First-principles data

1. Sr3WN4 in Pmn2_1, strontium vacancy (VSr), site 2a: 0 0.14 0: r²SCAN with HSE06 band edges zero-phonon line for electron capture in charge state -1 2.01 eV, Franck-Condon shift dFC for capture of an electron by a center of charge -1 0.38 eV, avg. phonon energy (e⁻ capture at q = -1) 60 meV, lower-bound Huang-Rhys factor for capture of an electron by the defect with charge -1 6.3, classical barrier for nonradiative electron capture in the -1 charge state 1.75 eV, luminescence peak if a centre of charge -1 captures an electron radiatively 1.63 eV